Computed values

TaSi4GeC4 (Cm)
functional: GFN1-xTB (tight binding)
cell volume per atom: 13.4 Å^3/atom

MoO2I2 (C2/c), at 4 GPa
functional: vdW-DF-cx
cell volume per atom: 22.3 Å^3/atom

Sr2LiO2Br (R-3m)
functional: SevenNet-0 (machine-learned potential)
cell volume per atom: 22.9 Å^3/atom

PtCu4 (I4/m)
functional: r2SCAN
remark: without LO-TO splitting
ω_max(Γ): 222 1/cm